Calculated properties

Compound & Space group & Functional & Result \\
\hline
lithium yttrium borohydride (LiY(BH$_{4}$)$_{4}$) & No. 111 & r²SCAN+rVV10 & E$_{vac}$ − E$_{CBM}$ (monolayer) 2.02 eV; out-of-plane distance between a layer's outermost nuclei 3.63 angstrom; lattice strain on going from bulk to free-standing monolayer 0.0 %; center-to-center distance between adjacent layers in the bulk 5.54 angstrom; minimum interlayer atom–atom distance 2.51 angstrom \\
P$_{2}$TeS$_{6}$ & No. 146 & r²SCAN+rVV10 & E$_{vac}$ − E$_{CBM}$ (monolayer) 4.51 eV; out-of-plane distance between a layer's outermost nuclei 3.36 angstrom; lattice strain on going from bulk to free-standing monolayer 0.2 %; center-to-center distance between adjacent layers in the bulk 6.51 angstrom; minimum interlayer atom–atom distance 3.74 angstrom \\
FePd$_{2}$O$_{6}$ & No. 162 & r²SCAN+rVV10 & E$_{vac}$ − E$_{CBM}$ (monolayer) 6.83 eV; out-of-plane distance between a layer's outermost nuclei 2.03 angstrom; lattice strain on going from bulk to free-standing monolayer -0.3 %; center-to-center distance between adjacent layers in the bulk 4.24 angstrom; minimum interlayer atom–atom distance 2.83 angstrom \\
Gd$_{2}$GeI$_{2}$ & No. 164 & r²SCAN+rVV10 & E$_{vac}$ − E$_{CBM}$ (monolayer) 4.40 eV; out-of-plane distance between a layer's outermost nuclei 7.19 angstrom; lattice strain on going from bulk to free-standing monolayer 0.0 %; center-to-center distance between adjacent layers in the bulk 10.64 angstrom; minimum interlayer atom–atom distance 4.25 angstrom \\
CdTeAt & No. 12 & r²SCAN+rVV10 & E$_{vac}$ − E$_{CBM}$ (monolayer) 3.60 eV; out-of-plane distance between a layer's outermost nuclei 4.28 angstrom; center-to-center distance between adjacent layers in the bulk 6.50 angstrom; minimum interlayer atom–atom distance 3.65 angstrom \\
RhSiTe3 & R-3 & r²SCAN+rVV10 & E$_{vac}$ − E$_{CBM}$ (monolayer) 4.24 eV; out-of-plane distance between a layer's outermost nuclei 3.25 angstrom; lattice strain on going from bulk to free-standing monolayer -0.4 %; center-to-center distance between adjacent layers in the bulk 6.70 angstrom; minimum interlayer atom–atom distance 4.08 angstrom \\
RhTeAt & No. 12 & r²SCAN+rVV10 & E$_{vac}$ − E$_{CBM}$ (monolayer) 4.18 eV; out-of-plane distance between a layer's outermost nuclei 3.28 angstrom; lattice strain on going from bulk to free-standing monolayer -0.7 %; center-to-center distance between adjacent layers in the bulk 6.30 angstrom; minimum interlayer atom–atom distance 3.98 angstrom \\
BiPaSe$_{4}$ & No. 10 & r²SCAN+rVV10 & E$_{vac}$ − E$_{CBM}$ (monolayer) 4.91 eV; out-of-plane distance between a layer's outermost nuclei 3.14 angstrom; lattice strain on going from bulk to free-standing monolayer 0.0 %; center-to-center distance between adjacent layers in the bulk 6.15 angstrom; minimum interlayer atom–atom distance 3.74 angstrom \\